DFT results

| compound | system | method | remark | vacancy-mediated migration barrier of substitutional Cl on Rh sites along [$\bar{1}$01], as an Cl–vacancy pair [eV] | vacancy-mediated migration barrier of substitutional Cl on Rh sites along [1$\bar{2}$1], as an Cl–vacancy pair [eV] |
|---|---|---|---|---|---|
| diffusion of Cl along the Rh(111)–TaN(0001) coincidence boundary, with N-terminated WC-type TaN | matched at 16:13 surface cells, rotated by 13.9°, TaN strained by 1.5% and 1.5% | r²SCAN | this method missed its lab check; an idealized interface | 2.00 | 2.00 |